According to r2SCAN meta-GGA, the neutral silicon self-interstitial (Si_{i}) in Pd1 Pt3 Si4 Zr2 [P-4m2, tetragonal] (cell size N_atoms = 40) (remark: doubtful: a reported test of magnetic order or of stability may not show what is said of it) has a maximum atomic displacement in the host lattice of 1.575 Å.
At the r2SCAN meta-GGA level, a neutral La interstitial in LaPd4Al [Cmmm] (36-atom cell) shows a maximum atomic displacement in the host lattice of 1.569 Å.
At the r2SCAN meta-GGA level, the neutral sulfur self-interstitial (S_{i}) in Mg1 S4 Sn1 Tl2 [I-42m, tetragonal] (cell size N_atoms = 32) shows a maximum atomic displacement in the host lattice of 0.605 Å.
At the r2SCAN meta-GGA level, a neutral Ge vacancy (site 1 of 2) in Ge2Si3C3 [Pm] (32-atom cell) shows a maximum atomic displacement in the host lattice of 0.567 Å.
At the r2SCAN meta-GGA level, a neutral hydrogen interstitial defect (H_{i}) in Al2 In3 N1 P4 [Cm, monoclinic] (cell size N_atoms = 30) shows a maximum atomic displacement in the host lattice of 0.505 Å.
At the r2SCAN meta-GGA level, a neutral Y interstitial in YHfNi [P4/nmm] (24-atom cell) (remark: doubtful: a label or description may not fit the structure that was computed) shows a maximum atomic displacement in the host lattice of 2.251 Å.
At the r2SCAN meta-GGA level, a neutral hydrogen interstitial defect (H_{i}) in Bi1 In1 [I4/m, tetragonal] (cell size N_atoms = 24) shows a maximum atomic displacement in the host lattice of 0.261 Å.
At the r2SCAN meta-GGA level, the neutral yttrium self-interstitial (Y_{i}) in Au1 Cu1 Mg3 Pd1 Y3 [P3, trigonal] (cell size N_atoms = 27) (remark: doubtful: a label or description may not fit the structure that was computed) shows a maximum atomic displacement in the host lattice of 3.296 Å.
At the r2SCAN meta-GGA level, a neutral hydrogen interstitial defect (H_{i}) in C2 Zr3 [R-3m, rhombohedral] (cell size N_atoms = 35) shows a maximum atomic displacement in the host lattice of 0.022 Å.
At the r2SCAN meta-GGA level, a neutral C interstitial in Si3C2Ge [P-4m2] (48-atom cell) shows a maximum atomic displacement in the host lattice of 0.593 Å.
At the r2SCAN meta-GGA level, a neutral Sr interstitial in Sr5Ag3 [Fmmm] (32-atom cell) shows a maximum atomic displacement in the host lattice of 3.064 Å.
According to r2SCAN meta-GGA, the neutral carbon self-interstitial (C_{i}) in C1 Ge5 [P-3m1, trigonal] (cell size N_atoms = 36) has a maximum atomic displacement in the host lattice of 1.826 Å.
According to r2SCAN meta-GGA, a neutral hydrogen interstitial defect (H_{i}) in Al3 As2 Sb1 [Pm, monoclinic] (cell size N_atoms = 48) has a maximum atomic displacement in the host lattice of 0.552 Å.
According to r2SCAN meta-GGA, a neutral He interstitial in MgRh4Al3 [P4/mmm] (32-atom cell) has a maximum atomic displacement in the host lattice of 0.373 Å.
At the r2SCAN meta-GGA level, a neutral copper interstitial defect (Cu_{i}) in Al1 As4 In5 Sb2 [P1, triclinic] (cell size N_atoms = 24) shows a maximum atomic displacement in the host lattice of 0.229 Å.
According to r2SCAN meta-GGA, a neutral tin antisite on the nickel site (SnNi) in In1 Ni3 Se2 Sn1 [R-3m, rhombohedral] (cell size N_atoms = 28) has a maximum atomic displacement in the host lattice of 0.327 Å.